With r²SCAN+rVV10, we obtain for one CH4 molecule in H-containing amorphous SiBCN (8 at.% H, simulated as Si28B24N54C8H10) (at one cell's bottleneck, in a ring of 8 Si, 3 B and 11 N atoms, centred 1.61 Å from the nearest atom of the undisturbed glass, closest contact H to H 1.89 Å, at the transition state) (remark: the glass is a bond-switching model; for the intact gas, which may also react with the glass) a harmonic wavenumber of the guest with the glass held still (highest mode) of 3270 cm-1, a harmonic wavenumber of the guest with the glass held still (2nd highest mode) of 3220 cm-1, a harmonic wavenumber of the guest with the glass held still (3rd highest mode) of 3170 cm-1, a harmonic wavenumber of the guest with the glass held still (4th highest mode) of 3030 cm-1, a harmonic wavenumber of the guest with the glass held still (5th highest mode) of 1590 cm-1 and a harmonic wavenumber of the guest with the glass held still (6th highest mode) of 1550 cm-1.
With r²SCAN+rVV10, we obtain for one H2 molecule in amorphous InGaZnO4 (at one cell's lowest site, centred 2.14 Å from the nearest atom of the undisturbed glass, closest contact H to O 1.84 Å, at rest) (remark: a learned potential made the glass; for the intact gas, which may also react with the glass; the energy may include a settling of the glass) a harmonic wavenumber of the guest with the glass held still (highest mode) of 3990 cm-1, a harmonic wavenumber of the guest with the glass held still (2nd highest mode) of 770 cm-1, a harmonic wavenumber of the guest with the glass held still (3rd highest mode) of 630 cm-1, a harmonic wavenumber of the guest with the glass held still (4th highest mode) of 600 cm-1, a harmonic wavenumber of the guest with the glass held still (5th highest mode) of 550 cm-1 and a harmonic wavenumber of the guest with the glass held still (6th highest mode) of 440 cm-1.
With r²SCAN+rVV10, we obtain for one He atom in amorphous HfO2 network (at one cell's lowest site, centred 2.57 Å from the nearest atom of the undisturbed glass, closest contact He to O 2.60 Å, at rest) (remark: a learned potential made the glass) a harmonic wavenumber of the guest with the glass held still (highest mode) of 310 cm-1, a harmonic wavenumber of the guest with the glass held still (2nd highest mode) of 240 cm-1 and a harmonic wavenumber of the guest with the glass held still (3rd highest mode) of 150 cm-1.
Calculations on one Kr atom in porous carbon-doped oxide (SiCOH) with a methyl-to-silicon ratio of 2:3 (Si27C18O45H54 supercell) (at one cell's lowest site, centred 2.85 Å from the nearest atom of the undisturbed glass, closest contact Kr to H 3.07 Å, at rest) with r²SCAN+rVV10 (remark: the glass is a bond-switching model) yield a harmonic wavenumber of the guest with the glass held still (highest mode) of 40 cm-1, a harmonic wavenumber of the guest with the glass held still (2nd highest mode) of 30 cm-1 and a harmonic wavenumber of the guest with the glass held still (3rd highest mode) of 20 cm-1.